Computed values

When MoNaO₂ (space group No. 12) is calculated with r²SCAN, the theoretical direct gap Eg^dir is 1.16 eV.
We ran HSEsol on ScAgSe₂ (space group No. 164) and found that its theoretical band gap Eg is 1.4 eV.